We ran LDA on monoclinic Ta$_{4}$Ti$_{2}$N$_{3}$ (tantalum titanium nitride) in No. 12 and found that its density of states within about 0.2 eV of the Fermi energy is 0.319 states/eV per atom.
We ran PBEsol on tetragonal HfZrC$_{2}$ (hafnium zirconium carbide) in No. 123 and found that its density of states within about 0.2 eV of the Fermi energy is 0.142 states/eV per atom, its G$_{VRH}$ is 180.2 GPa, its E$_{Hill}$ is 434.3 GPa, its elastic constant C$_{11}$ is 477.4 GPa, its elastic constant C$_{12}$ is 150.8 GPa and its elastic constant C$_{13}$ is 107.2 GPa.
When CoPSe3 in R-3 (at 8 GPa) is calculated with r2SCAN, the density of states within about 0.2 eV of the Fermi energy is 0.395 states/eV per atom.
We ran PBE on tetragonal Fe-Pd-Pt-Ni compound FePd$_{2}$PtNi$_{4}$ in No. 99 (uniaxial strain ∥ [001]: +2.25%) and found that its density of states within about 0.2 eV of the Fermi energy is 1.261 states/eV per atom, its spin polarization near the Fermi level is -60.40 %, its largest local spin magnetic moment μ$_{spin}$ is 3.034 Bohr magnetons, its ΔE vs. the undeformed cell is 2.420 meV atom⁻¹ and its uniaxial tensile stress (negative in compression) is 2.808 GPa.
We ran PBE on D022 VAl$_{3}$ (remark: doubtful) and found that its density of states within about 0.2 eV of the Fermi energy is 0.209 states/eV per atom.
When hexagonal AlVGeN in No. 187 (at 1.5 GPa) is calculated with rev-vdW-DF2 (remark: doubtful), the density of states within about 0.2 eV of the Fermi energy is 0.712 states/eV per atom.
We ran LAK on orthorhombic KInOSe in No. 25 (uniaxial strain ∥ [100]: +1.2%) and found that its density of states within about 0.2 eV of the Fermi energy is 0.058 states/eV per atom.
When tetragonal ScGeInTe$_{4}$ in No. 119 is calculated with PBEsol, the density of states within about 0.2 eV of the Fermi energy is 0.390 states/eV per atom.
We ran LAK on Ba2CeMoO6 in P4/mmm and found that its density of states within about 0.2 eV of the Fermi energy is 0.196 states/eV per atom.
We ran PBEsol+D3(BJ) on AuAsPF in P3m1 (on the lattice of AuSbPF) and found that its density of states within about 0.2 eV of the Fermi energy is 0.649 states/eV per atom and its Fermi-surface average of v$_{F}$ is 3.144 10⁵ m/s.
We ran PBE on rhombohedral Al$_{4}$C$_{2}$Ge in No. 160 (at 6 GPa) and found that its density of states within about 0.2 eV of the Fermi energy is 0.272 states/eV per atom.
When orthorhombic VNbO$_{4}$ (vanadium niobium oxide) in No. 65 (uniaxial ε_[100] = -3.6%, ε$_{⊥}$ = 0) is calculated with PBEsol, the density of states within about 0.2 eV of the Fermi energy is 0.641 states/eV per atom, the spin polarization near the Fermi level is 84.48 %, the largest local spin magnetic moment μ$_{spin}$ is 1.473 Bohr magnetons, the ΔE vs. the undeformed cell is 25.64 meV atom⁻¹ and the uniaxial tensile stress (negative in compression) is -20.76 GPa.
We ran PBEsol on NiCoPt2 in Cmmm and found that its density of states within about 0.2 eV of the Fermi energy is 1.256 states/eV per atom, its Fermi-surface average of v$_{F}$ is 3.021 10⁵ m/s, its spin polarization near the Fermi level is -58.89 % and its largest local spin magnetic moment μ$_{spin}$ is 1.863 Bohr magnetons.
We ran r2SCAN on rhombohedral Ni-Pd compound NiPd in No. 166 and found that its density of states within about 0.2 eV of the Fermi energy is 0.534 states/eV per atom, its Fermi-surface average of v$_{F}$ is 5.140 10⁵ m/s, its spin polarization near the Fermi level is -44.65 % and its largest local spin magnetic moment μ$_{spin}$ is 1.068 Bohr magnetons.
We ran AM05 on orthorhombic Pd-Au-Sn compound PdAuSn$_{8}$ in No. 21 ((001) in-plane biaxial strain of +2%) (remark: doubtful: the k-mesh, or the interpolation on it, may be too coarse) and found that its density of states within about 0.2 eV of the Fermi energy is 0.431 states/eV per atom.
When A7 Sb (shear strain of +6.75% between the [0001] and [1-100] directions) is calculated with r2SCAN (remark: doubtful: the k-mesh, or the interpolation on it, may be too coarse), the density of states within about 0.2 eV of the Fermi energy is 0.077 states/eV per atom.